Computed values

In₅BNAs₅ (Cm) by AM05 => density of states within about 0.4 eV of the Fermi energy 0.155 states/eV per atom
In7P3AsSb3 (Imm2) by OFR2 => density of states within about 0.4 eV of the Fermi energy 0.486 states/eV per atom
Zr₂Pt₂Se₅Te₃ (P3m1) by rev-vdW-DF2 => density of states within about 0.4 eV of the Fermi energy 0.341 states/eV per atom
V₁₀MnCuSi₄ (I4̄2m), P = 10 GPa by r2SCAN meta-GGA => density of states within about 0.4 eV of the Fermi energy 0.656 states/eV per atom
NaHg (Pmma), pressure: 4 GPa, input geometry: Pmma by r2SCAN meta-GGA => density of states within about 0.4 eV of the Fermi energy 0.343 states/eV per atom
ZrTi₃Se₁₂ (Cm), +1% [100] uniaxial strain by rev-vdW-DF2 => density of states within about 0.4 eV of the Fermi energy 0.231 states/eV per atom, strain-induced change in total energy 0.630 meV atom⁻¹, uniaxial stress (tension positive) 0.945 GPa
Ag₂CuAsS₄ (Aem2) by r2SCAN meta-GGA => density of states within about 0.4 eV of the Fermi energy 0.521 states/eV per atom, relative energy E_rel (reference: I4̄ ordering) 93.96 meV atom⁻¹
Fe2Co7Pd3 (Cm) by HSE06 hybrid DFT => density of states within about 0.4 eV of the Fermi energy 0.327 states/eV per atom, DOS spin polarization near E_F -34.60 %, largest on-site spin moment 3.388 μ_B
Ti₆Al₃C₂N (P6₃22), (0001)-plane biaxial strain: +1.5% by r2SCAN meta-GGA => density of states within about 0.4 eV of the Fermi energy 0.375 states/eV per atom, strain-induced change in total energy 6.061 meV atom⁻¹, mean in-plane stress (negative in compression) 5.088 GPa
NiPtRu₆ (P4/nmm) by DFT (PBEsol) => density of states within about 0.4 eV of the Fermi energy 1.158 states/eV per atom
CrGeO₄ (P4̄2₁m), in the unit cell of MoGeO₄ by TPSS => density of states within about 0.4 eV of the Fermi energy 0.217 states/eV per atom, DOS spin polarization near E_F 98.22 %, largest on-site spin moment 2.140 μ_B
Au₆In₅Bi (R32), +3% [11̄00] uniaxial strain by HSE06 hybrid DFT => density of states within about 0.4 eV of the Fermi energy 0.315 states/eV per atom, strain-induced change in total energy 1.981 meV atom⁻¹, uniaxial stress (tension positive) 1.210 GPa
CSi₂ (P3m1) by DFT (PBEsol) => density of states within about 0.4 eV of the Fermi energy 0.203 states/eV per atom
Sr₃Cu₂Fe₂O₅S₂ (I4/mmm), (001)-plane biaxial strain: -2% by r2SCAN meta-GGA => density of states within about 0.4 eV of the Fermi energy 0.205 states/eV per atom, DOS spin polarization near E_F -47.30 %, largest on-site spin moment 3.745 μ_B, strain-induced change in total energy 8.892 meV atom⁻¹, mean in-plane stress (negative in compression) -3.888 GPa
AuAgCu6In4 (P3m1) by HSE06 hybrid DFT => density of states within about 0.4 eV of the Fermi energy 0.199 states/eV per atom
NbVTi2O8 (C222), on the lattice of NbWTi2O8 by DFT (PBEsol) => density of states within about 0.4 eV of the Fermi energy 0.344 states/eV per atom, DOS spin polarization near E_F 70.79 %, largest on-site spin moment 1.367 μ_B
Zr₅O₈ (R3̄m) by DFT-LDA => density of states within about 0.4 eV of the Fermi energy 0.235 states/eV per atom
Nb₂Co₅NiAl₄ (I4/mmm) by HSE12s => density of states within about 0.4 eV of the Fermi energy 0.291 states/eV per atom
Pb₃Au₂Zn₂P₄ (P3̄m1), shear strain of +1.2% between the [112̄0] and [0001] directions by DFT (PBEsol) => density of states within about 0.4 eV of the Fermi energy 0.197 states/eV per atom, strain-induced change in total energy 0.278 meV atom⁻¹, shear stress component 0.343 GPa
MoNbS₄ (Pmmn) by r²SCAN+D3(BJ) => density of states within about 0.4 eV of the Fermi energy 0.482 states/eV per atom, G_H 33.69 GPa, VRH Young's modulus 84.35 GPa, Poisson's ratio (Voigt–Reuss–Hill average) 0.252
Ca₃Cu₂O₄Cl₂ (I4/mmm), (100)-plane biaxial strain: -1% by r2SCAN meta-GGA => density of states within about 0.4 eV of the Fermi energy 0.141 states/eV per atom, strain-induced change in total energy 1.464 meV atom⁻¹, mean in-plane stress (negative in compression) -1.394 GPa
Mo3TaSe4Te4 (Pm) by r²SCAN+rVV10 => density of states within about 0.4 eV of the Fermi energy 0.364 states/eV per atom
Sr₃RuSe₆ (R3̄c) by r2SCAN meta-GGA (remark: doubtful: the average over energy may be far from the value at the Fermi level itself, and can even change the other way) => density of states within about 0.4 eV of the Fermi energy 0.624 states/eV per atom
Zr₄Ir₄Si₃Ge (Pm) by WC => density of states within about 0.4 eV of the Fermi energy 0.543 states/eV per atom